formula; symmetry; system; theory; remark; result
ZrPtSSe3; Cm; isolated sheet, thickness 1 layer; r²SCAN+D3(BJ); doubtful; hole effective mass (harmonic mean over directions) 0.361 m_0
Ti5Ru6Al; Immm; C(i)×, supercell of 24 atoms; PBEsol; -; near-Fermi-level density of states (DOS, window half-width ≈ 0.4 eV) 0.403 states/eV per atom
Ca2Pd2Cu4P5; I4/mmm; V(Ca)×, supercell of 26 atoms; PBEsol+DMFT; -; "largest long-lived d-shell local moment in the paramagnetic state 0.025 μB; largest instantaneous d-shell moment m_inst 0.725 μB"
Cr2Pd2C; R-3m; -; r2SCAN; doubtful: a missing or small moment may come from starting with too little spin, or none; formation energy from the elements 0.02 eV atom⁻¹
BaSrRhGe; R3m; Mg(Sr), sublattice concentration 1/7; rev-vdW-DF2; -; near-Fermi-level density of states (DOS, window half-width ≈ 0.4 eV) 0.876 states/eV per atom
ZrTa2Ir9; P4/mmm; neutral Ir vacancy (site 3 of 4), 24-atom cell, from the pure elements; PBEsol; -; ΔEf 3.53 eV
NbIrCo2; P4/mmm; Fe substituting for Co, 1 in 16; r2SCAN; doubtful; ΔE_sub -0.69 eV
(100) Ti2Co2Cu surface; P4/mbm; slab thickness = 13.3 Å; PBEsol; -; E_vac − EF 3.91 eV
In5AlAs6; R3; Cu(i)×, 24-atom simulation cell, with respect to the elemental phases; r2SCAN; doubtful; ΔEf 1.82 eV
CdHg6ZnSe8; P-42m; Hg(Se)× (next to 3 Hg and 1 Zn), 32-atom simulation cell, with respect to the elemental phases; PBEsol; -; ΔEf 1.67 eV
Na3CrO4; -; (100)-oriented film, roughly 10 angstroms thick, using the ordered phase's crystallographic axes, outermost oxygen atoms replaced by selenium; HSE06; -; valence band maximum below the vacuum level 5.98 eV
FeIr3; Pm-3m; Bi(Fe), sublattice concentration 1/8; r2SCAN; -; "near-Fermi-level density of states (DOS, window half-width ≈ 0.4 eV) 0.893 states/eV per atom; degree of spin polarisation around EF 23.20 %; net magnetic moment of the simulation cell (spin only) 25.89 μB; maximum site-projected spin moment 3.316 μB"
Sc3Se; Cmcm; (001) surface, 12.7 Å film; r²SCAN+D3(BJ)-ATM+SOC; -; E_vac − EF 3.17 eV
(110) Y2CuO4 surface; Cmce; slab thickness = 9.8 Å; HISS; -; valence band maximum below the vacuum level 5.61 eV
RuAgCu2; P3m1; (11-20) surface, 8.0 Å film; PBEsol; -; "average nearest-neighbor distance 2.479 Å; vertical distance between the film's topmost and bottommost nuclei 7.114 Å; closest atom–atom distance 2.399 Å"
MgIr2O6; P42/mnm; V(Ir)×, supercell of 36 atoms; HSE06; -; near-Fermi-level density of states (DOS, window half-width ≈ 0.4 eV) 0.222 states/eV per atom
Zr2CoNi; P21/m; -; rVV10; -; near-Fermi-level density of states (DOS, window half-width ≈ 0.2 eV) 0.846 states/eV per atom
Hf4TaSe10; P-3m1; As(Se) (site 1 of 5), sublattice concentration 1/40; rVV10; -; near-Fermi-level density of states (DOS, window half-width ≈ 0.4 eV) 0.252 states/eV per atom
Zr2Ti3Ge4; P21/c; (010) surface, 13.8 Å film; HSE06; -; E_vac − EF 3.27 eV
HfSeH2; R-3m; isolated sheet, 3-layer slab; HSE06+D3; -; CBM depth below vacuum 4.59 eV
Ga7AlAs8; Cm; neutral As vacancy (site 8 of 8), 48-atom cell, from the pure elements; LDA; doubtful: it includes the strain energy of another functional's geometry; ΔEf 3.38 eV
(11-20) Ga2NAs surface; R3m; slab thickness = 7.2 Å; r²SCAN+rVV10; doubtful: it includes the strain energy of another functional's geometry; γ_surf 0.42 J/m^2
(100) Au5Ag2Cu surface; I4/mmm; slab thickness = 8.0 Å; HISS; doubtful: it includes the strain energy of another functional's geometry; γ_surf 1.06 J/m^2
L12 TiPt3; -; Mo(Pt), sublattice concentration 1/24; HSE06; doubtful; near-Fermi-level density of states (DOS, window half-width ≈ 0.4 eV) 0.309 states/eV per atom